NaCl (110)/Ba3As2O8 (0001) heterojunction, lattice match 4 | r2SCAN+rVV10 with HSE06 band edges | valence band offset Ev(NaCl) − Ev(Ba3As2O8): 0.117 eV | conduction band offset Ec(NaCl) − Ec(Ba3As2O8): 0.533 eV
film of Ti (10-10) on SrSnO3 (010) | r2SCAN+rVV10 | d_min (film–substrate): 1.88 Å | interface dipole: 0.663 eV
In0.5625Al0.3125Ga0.125As/InxAl1−xP (x = 0.5625) heterostructure, pseudomorphic on InP(001) | HSE06 with spin–orbit coupling | conduction band offset Ec(In0.5625Al0.4375P) − Ec(In0.5625Al0.3125Ga0.125As): 0.403 eV | valence band offset Ev(In0.5625Al0.3125Ga0.125As) − Ev(In0.5625Al0.4375P): 0.367 eV | theoretical energy gap of In0.5625Al0.3125Ga0.125As: 1.07 eV | theoretical energy gap of In0.5625Al0.4375P: 1.84 eV
Fm-3m CdF2(111) on Fm-3m Rb2Se(111) | r2SCAN+rVV10 | interface separation energy: 0.278 J m-2 | d_min (film–substrate): 2.72 Å | interface dipole: 1.53 eV
Hf2Ti3ZnB8 in R-3m | r2SCAN | density ρ: 7.55 g/cm^3 | energy above the lowest-energy combination of other phases: 36 meV atom⁻¹ | cohesive energy Ec: 6.50 eV per atom | N(EF): 0.14 per eV per atom
amorphous ZrO2/Pt3Ni interface | r2SCAN with HSE06 band edges (remark: a learned potential made the glass; doubtful) | φBp: 2.94 eV
film of PtIn2 (111) on ZnSe (111)B, lattice match 3 | r2SCAN+rVV10 | d_min (film–substrate): 2.56 Å | interface dipole: -0.442 eV
MgZr3N in Pm-3m, (110) surface | r2SCAN | work function Φ: 3.4 eV
P4/mmm BaNb4O6(001) on Pnma SrHfO3(010) | r2SCAN+rVV10 with HSE06 band edges (remark: this method failed a lab check: a barrier's change between two metals on one substrate) | φBn: 2.13 eV | φBp: 3.61 eV
ScSi in contact with Ga2AsSb (001) | r2SCAN with HSE06 band edges (remark: this method failed a lab check: a barrier's change between two contacts on one III–V crystal; this method failed a lab check: a barrier's change between two nitrides or other such compounds on Si or Ge) | φBn: 0.0727 eV | φBp: 0.339 eV
film of Os (0001) on ZnSe (111)A | r2SCAN+rVV10 | d_min (film–substrate): 2.40 Å | interface dipole: 0.0573 eV
hexagonal GaN (11-20)/AlP (110) heterojunction | r2SCAN+rVV10 with HSE06 band edges | valence band offset Ev(GaN) − Ev(AlP): -0.997 eV | conduction band offset Ec(GaN) − Ec(AlP): -0.0628 eV
Fm-3m LiF(100) on I41/amd CaCrO4(101) | r2SCAN+rVV10 | interface separation energy: 0.468 J m-2 | d_min (film–substrate): 2.19 Å | interface dipole: 0.00777 eV
ZrC in contact with BeTe (001) | r2SCAN with HSE06 band edges (remark: this method failed a lab check: a barrier's change between two contacts on one III–V crystal; this method failed a lab check: a barrier's change between two nitrides or other such compounds on Si or Ge) | φBn: 1.73 eV | φBp: 0.675 eV
Fm-3m Pt(100) on Cmc21 Bi2GeO5(110) | r2SCAN+rVV10 | d_min (film–substrate): 2.10 Å | interface dipole: 1.54 eV
film of AlInP2 (100) [zincblende (110)] on trigonal La2O3 (0001) | r2SCAN+rVV10 | interface separation energy: 1.52 J m-2 | d_min (film–substrate): 1.75 Å | interface dipole: 1.80 eV